DFT results

compound; case; theory; remark; change in work function on coating [eV]
unfunctionalized TiN(100); ordered monolayer of the thiol C6HF5S (R-SH → RS* + ½ H2, R = pentafluorophenyl), surface density 2.8 molecules per nm², 1 in each cell; BEEF-vdW on rev-vdW-DF2 geometries; "this kind of calculation missed its lab check; such changes were mostly too negative"; 2.01